First-principles data

r2SCAN meta-GGA predicts that alpha-ThSi2-type LaGe₂ in I4₁/amd, #141 (remark: without LO-TO splitting) has a maximum zone-center phonon frequency (no LO-TO splitting) of 202 cm⁻¹.

DFT (PBEsol) predicts that orthorhombic ordered Sr₀.₅Ca₀.₅Ga in Amm2, #38 has a formation energy from the elements of -0.44 eV atom⁻¹.

DFT (PBEsol) gives rhombohedral KSbTe₂ in R3m, #160 a harmonic mean of the directional hole effective masses of 0.786 m_e, a GH of 15.16 GPa, a modulus of elasticity (Hill average) of 38.63 GPa, an elastic tensor component C11 of 49.04 GPa and an elastic tensor component C12 of 18.83 GPa.

r2SCAN+rVV10 gives orthorhombic In₅NP₄ in Imm2, #44 an average volume per atom of 23.1 Å³/atom.

r2SCAN meta-GGA gives trigonal Mg₂SiO₄ in P-3m1, #164 (ε_biax = +0.5% in the (0001) plane) an E(ε) − E(0) of 0.257 meV/atom and a ⟨σ∥⟩ (tension positive) of 1.227 GPa.

optB88-vdW predicts that tetragonal Hg₄MgSe₄Te in I-4m2, #119 (ε_biax = +2.4% in the (001) plane) has a calculated bandgap of 0.00 eV.

DFT (PBEsol) predicts that orthorhombic In₂ScYN₄ in Cmmm, #65 has a GH of 113.2 GPa, a modulus of elasticity (Hill average) of 280.8 GPa, a Poisson's ratio (Hill) of 0.240, a longitudinal wave velocity of the polycrystalline aggregate of 6.943 km/s, a transverse wave speed cT in a polycrystalline solid of 4.060 km/s and an elastic-constant Debye temperature TD of 574.8 K.

LDA (VWN) predicts that tetragonal ScSb₂O₄Cl in P4/mmm, #123 has a harmonic mean of the directional hole effective masses of 0.743 m_e.

PET-OMat-S (machine-learned potential) predicts that tetragonal PdNb in P4/nmm, #129 has an average volume per atom of 16.9 Å³/atom.

HSE06 hybrid DFT predicts that orthorhombic TaBaN₃ in Cmcm, #63 has a formation energy from the elements of -0.79 eV atom⁻¹.

r2SCAN meta-GGA gives Rb3Cu2I5 in Immm an average electron effective mass of 0.40 m_e.

DFT (PBEsol) predicts that orthorhombic NbW₂ in Cmcm, #63 (ε_biax = +2.4% in the (100) plane) has an average volume per atom of 16.7 Å³/atom.

DFT-LDA predicts that Janus SnSSe in P3m1, #156 (+3% [11-20] uniaxial strain, lateral dimensions fixed) has an E(ε) − E(0) of 6.821 meV/atom and a uniaxial tensile stress (negative in compression) of 3.258 GPa.

DFT (PBEsol) predicts that Hf2ScN in P63/mmc (+1.2% uniaxial strain along [11-20]) has a wavenumber of the lowest-lying optical phonon at the Brillouin zone centre (negative if imaginary) of 36.83 cm⁻¹.

r2SCAN meta-GGA gives rhombohedral SnPb₂Mg₂S₅ in R3m, #160 (-2.4% strain applied along the [0001] axis) an average transverse strain of 0.804 %.

HSE06 hybrid DFT predicts that orthorhombic Au₂Ag₃Ca in Imm2, #44 has an average volume per atom of 20.3 Å³/atom.